Computed values

tetragonal NaBaAgSnS4 (I-4, no. 82), neutral vacant Ba site, 32 atoms per supercell by TASK → computed widest DOS gap near the Fermi level EF 2.569 eV, computed E_LUMO − E_HOMO 0.000 eV
triclinic Sb6Se4Te5 (P-1, no. 2), neutral vacant Se site (6-fold site), 30 atoms per supercell by HSE06+D3(BJ) → computed widest DOS gap near the Fermi level EF 0.492 eV, computed E_LUMO − E_HOMO 0.492 eV
HfCl2Br2 (P2/c) by PBE0 → computed widest DOS gap near the Fermi level EF 5.235 eV, computed E_LUMO − E_HOMO 5.235 eV
monoclinic BS2 (P2_1/c, no. 14), Al-for-B substitution (site 1 of 2), 1/16 substitution by HSE06+D3(BJ) (remark: doubtful: the cell isn't fully relaxed) → computed widest DOS gap near the Fermi level EF 2.982 eV, computed E_LUMO − E_HOMO 2.982 eV